## ScSbTe2Se, sheet
r2SCAN+D3(BJ)-ATM results
remark: doubtful
VBM depth below vacuum: 5.94 eV

## ZrS₂, 2D slab
DFT-r2SCAN results
VBM depth below vacuum: 6.81 eV